Simulation summary

1. a free-standing (010) film of 6 cation layers cut from polar orthorhombic (Pca21) ZrO2, polar axis c, with 2 HF taken up on each face per 27 Å² cell: r2SCAN+rVV10 (remark: not checked against measurements; sensitive to the arrangement of H) cation layer 1–2 spacing (numbering from the higher-E_vac side) 2.485 angstrom, cation layer 2–3 spacing (numbering from the higher-E_vac side) 2.680 angstrom, cation layer 3–4 spacing (numbering from the higher-E_vac side) 2.392 angstrom, cation layer 4–5 spacing (numbering from the higher-E_vac side) 2.675 angstrom, cation layer 5–6 spacing (numbering from the higher-E_vac side) 2.499 angstrom
2. a free-standing (112) film of 8 cation layers cut from tetragonal (P42/nmc) Hf0.5Zr0.5O2, indexed on a 3.6 × 3.6 × 5.2 Å cell, Hf and Zr in alternate planes, with 1 × (O replaced by NH) on each face per 37 Å² cell: r2SCAN+rVV10 (remark: not checked against measurements; it may have no barrier to the lower form; sensitive to the arrangement of H; only metastable) cation layer 1–2 spacing (numbering from the higher-E_vac side) 1.542 angstrom, cation layer 2–3 spacing (numbering from the higher-E_vac side) 1.953 angstrom, cation layer 3–4 spacing (numbering from the higher-E_vac side) 1.788 angstrom, cation layer 4–5 spacing (numbering from the higher-E_vac side) 1.808 angstrom, cation layer 5–6 spacing (numbering from the higher-E_vac side) 1.827 angstrom, cation layer 6–7 spacing (numbering from the higher-E_vac side) 1.886 angstrom
3. freestanding HfO₂ membrane with (1̄01) faces and 8 cation layers, derived from the monoclinic P21/c polymorph, uncovered surfaces: r2SCAN+rVV10 (remark: not checked against measurements) cation layer 1–2 spacing (surface layer = 1, avg. of both sides) 1.788 angstrom, cation layer 2–3 spacing (surface layer = 1, avg. of both sides) 1.953 angstrom, cation layer 3–4 spacing (surface layer = 1, avg. of both sides) 1.984 angstrom, cation layer 4–5 spacing (surface layer = 1, avg. of both sides) 1.943 angstrom